First-principles data

According to harmonic transition-state theory on rev-vdW-DF2, the reaction Ru(chd)(CO)3* → Ru(CO)3* + chd* on Ru(0001) precovered with 10.1 H per nm² (1.59 nm² cell, chd: 1,3-cyclohexadiene) (remark: this method missed its lab check on clean surfaces' barriers; the barrier may be too high, as the path starts above the reactants' lowest state; the search may have missed a lower arrangement of the layer; only an estimate, as no saddle converged; may be too fast, as any rise to the separated fragments isn't counted) has a decadic logarithm of the forward rate coefficient in s⁻¹ at 200 °C of -0.7, a decadic logarithm of the forward rate coefficient in s⁻¹ at 300 °C of 1.9, a decadic logarithm of the forward rate coefficient in s⁻¹ at 400 °C of 3.7 and a decadic logarithm of the reactive sticking coefficient at 300 °C in the absence of blocking by the layer of 0.0.